Simulation summary

We ran r2SCAN meta-GGA on the point defect Sn_In in Rh₂InSi (P4/mmm) (1 in 8) and found that its energy of substitution is 0.72 eV.
We ran SevenNet-0 (machine-learned potential) on Pu₂ZnPd₃ (R3̄m) (remark: doubtful: it relaxed to a cell whose proportions differ from the given one's by over 8%) and found that its ΔEf is -0.27 eV per atom.